* MoZnZr (Imma): r2SCAN D_calc 8.05 g/cm^3, energy above the convex hull of competing phases 101 meV/atom, E_coh 4.42 eV atom⁻¹, DOS(EF) 0.87 per eV per atom